Computed values

HSE06 on r²SCAN geometries run on low-density a-InGaZnO4 model with ρ = 5.24 g·cm⁻³, Ga atom (bonded to 4 O; 3.86 Å from the defect) at interstitial H (charge -1; as a hydroxyl; nearest metals Ga at 2.4 Å, Zn at 2.5 Å, Zn at 2.5 Å, In at 2.6 Å and In at 3.1 Å) (remark: such values missed their lab check; a learned potential made the glass; metals trap two of the electrons, and in HSE06 such forms are almost never as stable as charge +1; includes a lasting rearrangement of the glass) finished: quadrupole coupling C_Q of ⁷¹Ga = 15.7 MHz